Computed values

compound & symmetry & theory & remark & density of states at the Fermi level [states/eV per atom] & average electron speed at the Fermi level [10⁵ m/s] & spin polarization P close to the Fermi level [%] & largest local magnetic moment (spin contribution) [μ_B] & measured \\
\hline
MnTe & P6$_{3}$/mmc & optB88-vdW & doubtful: it relaxed to a cell whose proportions differ from the given one's by over 8% & 0.585 & 4.487 & 17.84 & 4.152 & MnTe (NiAs type, P63/mmc): ordered moment = 5 μB (for Mn) \\